Computed values

## palladium ditelluride (PdTe2) (P-3m1, trigonal), (10-10) surface plane, 10.6 Å slab
PBE results
workfunction: 4.83 eV